Calculated properties

Crystal & Space group & Functional & Remark & ΔE$_f$ [eV per atom] & lab value \\
\hline
Sn$_4$ZnSe$_2$Te$_3$ & R3m, rhombohedral & DFT (PBEsol) & - & -0.31 & - \\
Ca$_3$Ti$_2$O$_7$ & Imm2, orthorhombic & r²SCAN-L & doubtful: it includes the strain energy of another functional's geometry & -3.29 & Ca3Ti2O7 (Cmc21): formation enthalpy = -4004 kJ/mol, or -3.4582 eV/atom (298 K) \\
InGa5Sb3As3 & Pmm2 & DFT-LDA & - & -0.18 & - \\
Fe$_4$PtCo$_3$ & C2/m, monoclinic & SevenNet-0 (machine-learned potential) & - & -0.10 & - \\
Ba$_2$HgBi$_2$ & Ibam, orthorhombic & DFT (r2SCAN) & - & -0.91 & - \\
C$_{28}$H$_{14}$Br$_2$N$_4$ & P$\bar{1}$, triclinic & rVV10 & - & -0.01 & - \\
MgLi$_2$PbS$_4$ & I$\bar{4}$2m, tetragonal & DFT (PBEsol) & - & -0.90 & - \\
Pd$_3$Sn & Fm$\bar{3}$m, cubic & RPA@r²SCAN & - & -0.55 & - \\
Lu$_2$TaN$_3$O & Immm, orthorhombic & DFT (PBEsol) & - & -1.69 & - \\
SnGe$_2$ & P6$_2$22, hexagonal & DFT (PBEsol) & - & 0.21 & - \\
V$_3$Re$_5$ & P4/mmm, tetragonal & PET-OMat-S (machine-learned potential) & - & -0.22 & - \\
NaTbS$_2$ & R$\bar{3}$m, rhombohedral & DFT (PBEsol) & - & -1.85 & - \\
W$_2$RuPd$_2$Si$_4$ & P3m1, trigonal & DFT (PBEsol) & - & -0.03 & - \\
HgZn6Se7 & R3m & DFT (PBEsol) & - & -0.59 & - \\
Ba2LuWO6 & Fm-3m & DFT (PBEsol) & - & -2.99 & - \\
Mg$_4$PdPt$_2$ & R$\bar{3}$m, rhombohedral & DFT (r2SCAN) & - & -0.77 & - \\
Ta$_3$Nb$_3$In$_2$ & I4mm, tetragonal & hybrid DFT (HSE06) & - & -0.07 & - \\
AgCu$_7$ & Fm$\bar{3}$m, cubic & hybrid DFT (HSE06) & doubtful: it includes the strain energy of another functional's geometry & 0.06 & - \\
TiNi$_3$SiGe & P$\bar{6}$m2, hexagonal & mBEEF & doubtful: it includes the strain energy of another functional's geometry & -0.24 & - \\
Zr$_5$In$_2$Sn & I4/mmm, tetragonal & DFT (PBEsol) & - & -0.42 & - \\
Sc$_3$SiSe$_2$ & C2/c, monoclinic & DFT (PBEsol) & - & -1.42 & - \\
Cu$_2$ZnGeSe$_4$ & Aem2, orthorhombic & DFT (r2SCAN) & - & -0.44 & - \\
Ta$_4$Mo$_2$C$_3$ & P3m1, trigonal & PET-OMat-S (machine-learned potential) & - & -0.48 & - \\
In$_3$Ga$_3$PSb$_5$ & Pm, monoclinic & PET-MAD-S 1.6 (machine-learned potential) & - & -0.24 & - \\